First-principles data

## RuRh₂ (P3̄m1, #164), Hᵢ[0], 27-atom cell
LDA results
density of states within about 0.4 eV of the Fermi energy: 1.084 states/eV per atom

## 2H-silver nickel oxide (P6₃/mmc, #194), V(O)[0], 32-atom cell
r²SCAN results
remark: doubtful: the cells may differ in a second way, such as a distortion that only some of them made, so their differences needn't come from the stated change
density of states within about 0.4 eV of the Fermi energy: 0.263 states/eV per atom
spin polarization near the Fermi level: 80.33 %
highest spin magnetic moment among all atomic sites: 1.525 μ_B

## ZrSn₃Se₈ (P1̄, #2), In(Sn) (site 1 of 2), 1 in 6
rVV10 results
density of states within about 0.4 eV of the Fermi energy: 0.521 states/eV per atom

## Ba₂Mg₆Ga₃ (P31m, #157), Si(Ga), 1 in 9
r²SCAN results
density of states within about 0.4 eV of the Fermi energy: 0.589 states/eV per atom

## NbMoW₁₂Al₂ (C2/m, #12)
GGA-PBEsol results
density of states within about 0.4 eV of the Fermi energy: 0.602 states/eV per atom
Hill shear modulus: 112.2 GPa
VRH-averaged elastic modulus E: 296.5 GPa
highest Γ-point phonon frequency of the simulation cell: 315.7 cm⁻¹
formation energy referenced to the R3̄m phases of MoW₆Al and NbW₆Al: -0.142 meV/atom
Hill-averaged Poisson ratio: 0.322

## Zr₂WCr₃ (R3̄m, #166)
GGA-PBEsol results
density of states within about 0.4 eV of the Fermi energy: 0.772 states/eV per atom

## BiRu2AlO6 (R3), neutral Ru vacancy (site 2 of 2), 40-atom cell
HSE results
density of states within about 0.4 eV of the Fermi energy: 0.080 states/eV per atom
spin polarization near the Fermi level: -98.24 %
net magnetic moment of the simulation cell (spin only): 10 μ_B
highest spin magnetic moment among all atomic sites: 1.046 μ_B

## BaY₂S₃ (P3̄m1, #164), Br(S) (next to 3 Ba and 3 Y), 8.33% Br
AM05 results
density of states within about 0.4 eV of the Fermi energy: 0.401 states/eV per atom

## LaZn5Ga7 (C2)
vdW-DF2 results
remark: doubtful
density of states within about 0.4 eV of the Fermi energy: 0.365 states/eV per atom

## ordered Sc₂PSe₀.₂₅S₀.₇₅ (Fmm2, #42)
GGA-PBEsol results
density of states within about 0.4 eV of the Fermi energy: 0.356 states/eV per atom
formation energy referenced to the Pmmn phases of Sc₂PSe and Sc₂PS: 3.307 meV/atom

## Pd3Ag2Sn (C2/m)
GGA-PBEsol results
density of states within about 0.4 eV of the Fermi energy: 0.291 states/eV per atom

## CaFe2Si2 (Fmmm)
AM05+U results
density of states within about 0.4 eV of the Fermi energy: 0.913 states/eV per atom
spin polarization near the Fermi level: -35.89 %
highest spin magnetic moment among all atomic sites: 0.680 μ_B

## Mg₂HfIn (P4/mmm, #123)
r²SCAN results
density of states within about 0.4 eV of the Fermi energy: 0.416 states/eV per atom

## YGa₅Al (P4/mmm, #123)
r²SCAN results
density of states within about 0.4 eV of the Fermi energy: 0.356 states/eV per atom

## Pt2Cu5Zn (Pbam), neutral Zn vacancy, 32-atom cell
HSE results
density of states within about 0.4 eV of the Fermi energy: 0.191 states/eV per atom

## Ca2Pd3Sb4 (I4/mmm)
rev-vdW-DF2 results
density of states within about 0.4 eV of the Fermi energy: 0.414 states/eV per atom